Simulation summary

| Compound | Space group | System | Theory | Remark | Result |
|---|---|---|---|---|---|
| 4H-SiC | P63mc | Be on Si's site, 4H polytype, charge -2, C3v symmetry, local vibrational mode: the 2nd highest of 3, mostly of atoms other than the defect's Be, in a phonon gap | DFT (r2SCAN) | its lab check passed, but had no case like this | ¹²C→¹³C isotope shift of the harmonic frequency for one C atom 1.91 Å from the defect's Be -10.2 cm^-1 |
| diamond (C) | - | complex of a beryllium substitutional and hydrogen in an interstitial position (Be_C–Hᵢ), charge 0, Cs symmetry, local vibrational mode: the 2nd highest of 3 | DFT (r2SCAN) | may depend on the cell's size and k-points | change in harmonic wavenumber upon deuteration at the defect's H site -513.7 cm^-1; H/D wavenumber ratio in the harmonic approximation on deuteration of the defect 1.308; ¹²C→¹³C isotope shift of the harmonic frequency for one C atom 1.10 Å from the defect's H -6.9 cm^-1 |
| zinc-blende GaAs | F-43m | B on Ga's site next to Mg on Ga's site, charge -1, Cs symmetry, local vibrational mode: the 2nd highest of 6 | DFT (r2SCAN) | - | Δω_harm (¹¹B→¹⁰B at defect B) 22.3 cm^-1 |
| AlN | - | complex of substitutional boron on the aluminum site and a nitrogen monovacancy (B_Al–V_N), charge +2, Cs symmetry, local vibrational mode: the 2nd highest of 2 | DFT (r2SCAN) | - | Δω_harm (¹¹B→¹⁰B at defect B) 27.6 cm^-1 |
| beta-Si₃N₄ | P6₃/m | complex of substitutional magnesium on the silicon site and substitutional titanium on the silicon site (Mg_Si–Ti_Si), charge -1, C1 symmetry, local vibrational mode: the highest of 4, mostly of atoms other than the defect's Mg | DFT (r2SCAN) | - | harmonic wavenumber shift Δν for ¹⁵N-for-¹⁴N substitution at one nitrogen atom 1.93 Å from the defect's magnesium -29.0 cm^-1 |
| cubic Y2O3 | Ia-3 | vacancy of O next to interstitial H, charge -1, C1 symmetry, local vibrational mode: the highest of 3 | DFT (r2SCAN) | - | change in harmonic wavenumber upon deuteration at the defect's H site -320.6 cm^-1; H/D wavenumber ratio in the harmonic approximation on deuteration of the defect 1.393 |
| GaSb | - | complex of an antimony monovacancy and hydrogen in an interstitial position (V_Sb–Hᵢ), charge 0, Cs symmetry, local vibrational mode: the 2nd highest of 3, a bend or wag of H across its bond to Ga | DFT (r2SCAN) | - | change in harmonic wavenumber upon deuteration at the defect's H site -137.3 cm^-1; H/D wavenumber ratio in the harmonic approximation on deuteration of the defect 1.398 |
| 2H-WSe₂ | P6₃/mmc | complex of substitutional oxygen on the selenium site and a tungsten monovacancy (O_Se–V_W), 2H polytype, at the measured lattice, charge -1, Cs symmetry, local vibrational mode: the 2nd highest of 4, an asymmetric W-O-W stretch | DFT (r2SCAN) | the ground state's spin is unsure | harmonic wavenumber shift Δν on substituting ¹⁸O for ¹⁶O at the defect's oxygen site -25.3 cm^-1 |
| A-La₂O₃ | - | complex of substitutional silicon on the lanthanum site and an oxygen monovacancy (Si_La–V_O), charge +2, at a 6-fold site of O, C1 but nearly Cs symmetry, local vibrational mode: the 3rd highest of 4, mostly of atoms other than the defect's Si | DFT (r2SCAN) | its lab check passed, but had no case like this | harmonic vibrational frequency shift on substituting ³⁰Si for the defect's ²⁸Si -1.5 cm^-1; change in harmonic vibrational frequency on ¹⁸O labelling of one ¹⁶O lying 1.68 Å from the Si of the defect -14.3 cm^-1 |
| cubic ZnS | - | complex of a zinc monovacancy and hydrogen in an interstitial position (V_Zn–Hᵢ), charge -1, C3v symmetry, local vibrational mode: the 3rd highest of 3, mostly of atoms other than the defect's H, 2-fold degenerate, in a phonon gap | DFT (r2SCAN) | its lab check passed, but had no case like this | change in harmonic wavenumber upon deuteration at the defect's H site -6.7 cm^-1; H/D wavenumber ratio in the harmonic approximation on deuteration of the defect 1.027 |
| InP | - | complex of substitutional carbon on the phosphorus site and substitutional carbon on the phosphorus site (C_P–C_P), charge +2, Cs symmetry, local vibrational mode: the 4th highest of 5, in a phonon gap | DFT (r2SCAN) | its lab check passed, but had no case like this | harmonic vibrational frequency shift on substituting ¹³C for both ¹²C atoms of the defect -7.3 cm^-1 |
| beta-Ga2O3 | C2/m | Zr on Ga's site next to interstitial H, charge 0, at a 6-fold site of Ga, Cs symmetry, local vibrational mode: the highest of 3 | DFT (r2SCAN) | - | change in harmonic wavenumber upon deuteration at the defect's H site -413.5 cm^-1; H/D wavenumber ratio in the harmonic approximation on deuteration of the defect 1.376 |